DFT results

Cs2AgAuTe2(11-20) slab (P-6m2), 9.5 Å film | LDA | electron affinity: 2.62 eV
orthorhombic CaZrO3, substitutional P on the O site (4-fold site), 1 in 24 | DD-RSH-CAM (remark: doubtful) | calculated largest energy gap near the Fermi level: 2.635 eV